formula & case & method & remark & result \\
\hline
t-Hf0.5Zr0.5O2:Sr (P42/nmc) with 3.12% Sr on the cation sublattice and 1.56% charge-compensating V_O on the O sublattice & Zr16Hf15SrO63 SQS supercell, one configuration, matched to the polar phase's (111) plane at -1% biaxial strain, own lowest-energy orientation & r²SCAN+rVV10 & the tetragonal cell is distorted, and is tetragonal only on average & mean Born effective charge of Sr 2.61 e; mean Born effective charge of Hf 5.23 e; mean Born effective charge of Zr 5.37 e; mean Born effective charge of O -2.65 e \\
hexagonal close-packed titanium & Al-vacancy complex (Al_Ti–V_Ti), ground-state configuration along the migration path & DFT (r2SCAN) & a rival form or path lies close; the same calculation in PBEsol missed its lab check & lowest principal value of the elastic dipole (positive if it expands the crystal) -7.6 eV; middle principal value of the elastic dipole (positive if it expands the crystal) -6.2 eV; highest principal value of the elastic dipole (positive if it expands the crystal) -5.3 eV \\
amorphous 2:3:1 indium-gallium-zinc oxide & In atom (neighbours O at 2.10, 2.12, 2.14, 2.17 and 2.23 Å; nearest metal Ga at 3.15 Å; 2.13 Å from the defect) at an O vacancy (charge +1; the missing O was bonded to 1 In and 2 Ga; nearest metals Ga at 1.7 Å, In at 2.1 Å, Ga at 2.3 Å, Ga at 3.2 Å and Ga at 3.7 Å) & DFT (r2SCAN) & not checked against measurements; a learned potential made the glass; this method's Ga and In couplings were 30 to 70% too small in two measured radicals; the isotropic part lacks core polarization; this form is never the stable one in HSE06 & isotropic ¹¹⁵In hyperfine coupling 359 MHz; principal ¹¹⁵In hyperfine value (smallest in size) 336 MHz; principal ¹¹⁵In hyperfine value (middle in size) 338 MHz; principal ¹¹⁵In hyperfine value (largest in size) 402 MHz \\
the gas-phase reaction W((CH3)3CN)2(N(CH3)2)2 → WH((CH3)3CN)2(N(CH3)2) + CH3NCH2 & - & PBE0-D3(BJ) & - & magnitude of the transition state's imaginary frequency 173 cm-1; C-H distance in the transition state (breaking bond) 1.93 Å; W-N distance in the transition state (breaking bond) 2.351 Å; W-H distance in the transition state (forming bond) 1.825 Å \\
monoclinic hafnium oxide & B at an interstitial site (B_i), charge +2, spin 1/2, about C1 symmetry, nucleus: Hf with 7 O at 2.05 to 2.27 Å, 2.91 Å from the atom with the most spin & hybrid DFT (HSE06) & this charge is never the stable one; the isotropic part lacks core polarization & isotropic ¹⁷⁷Hf hyperfine coupling a 21.5 MHz; axial ¹⁷⁷Hf hyperfine coupling b (A∥ = a + 2b) 5.77 MHz \\
O substitutional at the Se site of freestanding single-layer GaSe & - & hybrid DFT (HSE06) & - & most stable charge with Fermi level in mid gap 0.00 e; only stable charge 0.00 e \\
dissociative ionization of gaseous BH2(OH) by electron impact to give BH2 + OH⁺ + 2 e⁻ & - & PBE0-D3(BJ)//ωB97X-D3(BJ) & not checked against measurements & thermochemical threshold energy at 0 K 19.30 eV \\
gaseous BH2(SiMe3) & name: (trimethylsilyl)borane & binary-encounter-Bethe (BEB) theory on Hartree-Fock orbitals with an ωB97M-V threshold & not checked against measurements & total electron-impact ionization cross section at 70 eV 14.9 Å²; total electron-impact ionization cross section at 100 eV 14.2 Å²; total electron-impact ionization cross section at 200 eV 10.9 Å²; total electron-impact ionization cross section at 500 eV 6.26 Å²; total electron-impact ionization cross section at 1000 eV 3.76 Å² \\